First-principles data

At the r²SCAN+rVV10 level, Cd-doped layered hexagonal ZnO (25% of cation sites, layers held flat) (clamped to the wurtzite phase's (0001) plane at -3% biaxial strain, one quasi-random Zn36Cd12O48 cell) shows an effective coordination number of Zn of 3.4, a mean bond length of Zn of 1.896 Å, an effective coordination number of Cd of 4.2, a mean bond length of Cd of 2.180 Å, an effective coordination number of O of 3.2 and a mean bond length of O of 1.936 Å. According to optB86b-vdW on r²SCAN geometries, vacancy-mediated migration of Ta in cubic ruthenium monosilicide (Pm3̄m) (on Ru's site, paired with a vacancy of Ru) (remark: the same calculation in r2SCAN missed its lab check; an upper bound) has an activation energy of diffusion at a fixed vacancy concentration of 3.22 eV. At the DFT-r2SCAN level, interstitially incorporated Ti in amorphous LaAlO₃ (mean over cells' lowest sites) (remark: not checked against measurements; a learned potential made the glass) shows a transition level above valence band (+4/+3) of 2.52 eV and a transition level above valence band (+3/+2) of 3.28 eV. At the RPBE//rev-vdW-DF2 level, the elementary step PH₂* + * → PH* + H* on NiAl(100) with Al termination shows an activation barrier from the adsorbed reactant of 0.70 eV. According to rev-vdW-DF2, the elementary step CH₄* → CH₃* + H* on CoAl(110) (Al/Co termination) precovered with 7.7 CH₃ nm⁻² (0.91 nm² cell) (remark: the barrier may be too high, as the path starts above the reactants' lowest state; the program warned about an electronic state) has a C-H distance in the transition state (breaking bond) of 1.49 Å, a magnitude of the transition state's imaginary frequency (rigid slab) of 970 cm-1, a net Bader charge on the adsorbate in the transition state of -0.27 e and a zero-point correction to the forward barrier of -0.09 eV. According to rev-vdW-DF2, an adlayer of Cp on Al/Cu-terminated η2-CuAl(001) (axes b < c < a) (1.48 nm² cell) (remark: not checked against measurements) has a mean formation energy per adsorbate (0.7 per nm², against CH4(g) and H2(g)) of 4.79 eV, a mean formation energy per adsorbate (1.4 per nm², against CH4(g) and H2(g)) of 4.86 eV, a mean formation energy per adsorbate (2.0 per nm², against CH4(g) and H2(g)) of 4.88 eV, a mean formation energy per adsorbate (2.7 per nm², against CH4(g) and H2(g)) of 4.91 eV, a mean formation energy per adsorbate (3.4 per nm², against CH4(g) and H2(g)) of 5.17 eV and a mean formation energy per adsorbate (4.1 per nm², against CH4(g) and H2(g)) of 5.31 eV. According to r²SCAN+rVV10, a 5-atom Pd cluster on β-Si₃N₄(101̄0) with 4.5 NH₂ and 4.5 NH per nm² (lowest form found, unreacted with the surface) (remark: this method missed its lab check) has a binding energy per atom against free atoms (positive if bound) of 2.80 eV and an energy to split into adsorbed clusters of 3 and 2 atoms of 2.51 eV. According to DFT-r2SCAN, Ga at the Σ19 (116)[11̄0] STGB in bcc Mo (substituting on the most compressed Mo site, one solute atom per 0.61 nm²) (remark: this method missed its lab check) has a segregation energy from a substitutional site in bulk Mo (negative if bound) of -1.06 eV. At the r²SCAN on r²SCAN+rVV10 geometries level, a C atom (in C12H10Co2O6; bonded to O, C and 2 Co) of reacted dicobalt hexacarbonyl tert-butylacetylene (rearranged) on ZrO₂(1̄11) (monoclinic, clean surface) (coverage 0.75 per nm²) (remark: other products may be lower) shows a Bader charge of C (ground state) of 0.71 e. According to binary-encounter-Bethe (BEB) theory on G0W0 levels//ωB97X-D3(BJ), gaseous ZrCl3(acac) (name: (acetylacetonato)trichlorozirconium) (remark: not checked against measurements) has an electron-impact ionization rate coefficient (Maxwellian electrons, kT = 2 eV) of 6e-16 m³/s, an electron-impact ionization rate coefficient (Maxwellian electrons, kT = 3 eV) of 5.4e-15 m³/s, an electron-impact ionization rate coefficient (Maxwellian electrons, kT = 5 eV) of 3.8e-14 m³/s and an electron-impact ionization rate coefficient (Maxwellian electrons, kT = 10 eV) of 2e-13 m³/s. According to DFT-HSE06, interstitial Ga near a-SiO₂ on a-InGaZnO₄, model 2 (2.3 Å into the amorphous SiO2 from interface 2, bonded to 4 O at charge +3, bonded to 1 O at charge +1) (remark: one site in one model; a metastable level; its depth differs with its charge; this method missed its lab check; includes rebonding) has a mass-weighted displacement ΔQ between the charge states (+2/+1) of 22.7 amu^½ Å. According to DFT-r2SCAN, Ge substituting for Si at the C-core basal-plane 90° Shockley partial in hexagonal silicon carbide (P6₃mc) (4H polytype, Burgers vector 1/3⟨1-100⟩, line along ⟨11-20⟩, glide plane (0001), core structure: glide set, with the single-period reconstruction, one defect per 12.3 Å of line) (remark: this method missed its lab check in Si) has a binding energy to the dislocation (positive if they attract, Fermi level 0.51 eV above the valence band) of 0.26 eV and a binding energy to the dislocation (positive if they attract, Fermi level 2.07 eV above the valence band) of 0.26 eV. At the binary-encounter-Bethe (BEB) theory on Hartree-Fock orbitals with an ωB97M-V threshold level, gaseous YCl2(NHtBu) (name: (tert-butylamido)dichloroyttrium) (remark: not checked against measurements) shows a total electron-impact ionization cross section at 70 eV of 22.7 Å², a total electron-impact ionization cross section at 100 eV of 22.1 Å², a total electron-impact ionization cross section at 200 eV of 17.5 Å², a total electron-impact ionization cross section at 500 eV of 10.2 Å² and a total electron-impact ionization cross section at 1000 eV of 6.15 Å². At the DFT-r2SCAN level, a H–Ca defect pair (Hᵢ–Ca_Al) in wurtzite aluminum nitride (P6₃mc) (charge +1, C1 symmetry, local vibrational mode: the 2nd highest of 3, a bend or wag of H across its bond to N) shows a share of the mode's kinetic energy (on the defect's H) of 0.91, a share of the mode's kinetic energy (on an N 1.02 Å from the defect's H) of 0.03 and an angle of the motion from the c axis (for the defect's H) of 19 degrees. At the rev-vdW-DF2 level, a 5-atom Al cluster on monolayer 1T-HfS2 (unreacted with the surface) (remark: the same calculation in r2SCAN+rVV10 missed its lab check) shows an energy of the heaped or upright form less the flat-lying form of 0.13 eV. According to DFT-PBEsol, Si self-diffusion along the Σ3 (112)[1-10] symmetric tilt grain boundary in diamond-cubic Si (charge 0) (remark: not checked against measurements; a filled level lies in the conduction band, so the defect's own charge may not be the cell's) has a migration barrier of the Si self-interstitial (along [11-1]) of 1.11 eV. According to DFT-r2SCAN, an O atom (bonded to 1 In and 2 Ga; 3.68 Å from the defect) at an O vacancy (charge 0; the missing O was bonded to 3 Ga; nearest metals Ga at 1.5 Å, Ga at 2.0 Å, Ga at 2.1 Å, In at 3.5 Å and Ga at 3.7 Å) in a-InGaO (In:Ga = 1:5) (remark: not checked against measurements; a learned potential made the glass; with the core hole its sign may differ) has an initial-state O 1s binding-energy shift (relative to its element's mean in the defect-free film) of -0.09 eV and an initial-state O 1s binding-energy shift (relative to the same atom without the defect) of -0.04 eV. According to DFT-r2SCAN, the recoil ejection of H from the surface of hydroxylated β-Ga2O3(010), with 5.8 terminal OH and 5.8 bridging OH per nm² (kick along the outward normal to the H atom, which has 1 H-O bond to the surface and is outermost, 1.37 nm² cell at 0 K) (remark: on a coarse k-mesh that may miss the band edges) has a calculated band gap of the slab (before the kick) of 3.40 eV. At the rev-vdW-DF2 on r²SCAN+rVV10 geometries level, one P atom on free-standing monolayer h-BN, four-atom hole around one N (that N and its three neighbours removed) (remark: barely checked against measurements; bonds of the sheet break open) shows an energy relative to an adatom on the pristine sheet (at its deepest site) of -7.35 eV. According to r²SCAN+rVV10 on rev-vdW-DF2 geometries, an ordered monolayer of the alcohol C10H5F17O (R-OH → RO* + H*, R = 1H,1H,2H,2H-perfluorodecyl, H* on a surface anion) on bare (001) surface of the monoclinic polymorph of HfO₂ (3.79 molecules per nm², 1 per cell) (remark: not checked against measurements; the surface may rebuild to a lower form) has a reaction energy per molecule (from the uncoated surface and the gas, negative if favourable) of -3.15 eV. According to HSE06 on r²SCAN geometries, crystalline InGaZnO₄ (R3m) at a substitutional P doping level of 1.4×10²¹/cm³ (Zn-site fraction 11.1%) (crystal with Ga and Zn in separate layers, periodic array of neutral dopants, at the undoped r2SCAN lattice, site symmetry m, no spin-orbit coupling) (remark: this method missed its lab check; the host is distorted throughout the cell; another form is close in energy, and other methods may prefer it) has an optical effective mass along c (undoped host with as many electrons in rigid bands) of 0.534 m_e and an optical effective mass perpendicular to c (undoped host with as many electrons in rigid bands) of 0.424 m_e. At the ωB97M-V//ωB97X-D3(BJ) level, the gas-phase dissociation Y(NH2)(OiPr)2⁻ → Y(NH2)(OiPr)⁻ + OiPr (remark: not checked against measurements) shows a dissociation energy at 0 K of 4.46 eV. According to RPBE on rescaled rev-vdW-DF2 geometries, a single Pt-for-Ti substitution in the top atomic plane of the Si/Ti-terminated C54-TiSi₂(131) slab (axes a < b < c) (remark: the same calculation in rev-vdW-DF2 missed its lab check on pure metals) has a substitution energy (Pt taken from solid Pt, Ti returned to solid Ti) of -0.84 eV and a segregation energy (from the like site 4.6 Å deep, negative if this site is favored) of -1.64 eV. At the r²SCAN+rVV10 level, the etch reaction CoO(s) + 2 HCl(g) + 2 pyridine(g) → CoCl2(py)2(g) + H2O(g) (py = pyridine) of CoO (bulk) (Fm-3m) shows an overall reaction energy per atom removed of -1.97 eV.